Simulation summary

compound & symmetry & case & theory & remark & result \\
\hline
LiYI$_4$ & P2/m & nanosheet, 1 monolayer & LDA & - & computed band gap 2.05 eV \\
LiMgPtSb & F$\bar{4}$3m & (110) facet, t$_{film}$ = 6.9 Å & HSE & doubtful: it includes the strain energy of another functional's geometry & specific surface energy 0.54 J/m^2 \\
Ti2V2C3N & R-3m & (11-20) surface, 4.4 Å film & r²SCAN & - & mean nearest-neighbor separation 2.026 angstrom; film thickness (nucleus to nucleus) 3.073 angstrom; shortest nearest-neighbor distance 1.940 angstrom \\
Cd$_3$Hg$_4$STe$_6$ & Cm & - & WC & doubtful: it includes the strain energy of another functional's geometry & formation energy from the elements -0.24 eV/atom \\
Ba$_2$IrAuGe & P4/nmm & (110) facet, t$_{film}$ = 6.5 Å & r²SCAN & - & work function Φ 2.38 eV \\
GdVO$_3$ & Pnma & (100) facet, t$_{film}$ = 8.4 Å & r²SCAN & not the ground state & magnetization M 1.80 μB/atom \\
Cs$_2$CdGeSO$_3$ & P1 & - & MACE-MPA-0 (machine-learned potential) & - & K$_0$ 34 GPa \\
MgHfTiAg & Cmm2 & - & rev-vdW-DF2 & - & D(E) averaged from about 0.4 eV below to about 0.4 eV above E$_F$ 0.707 states/eV per atom \\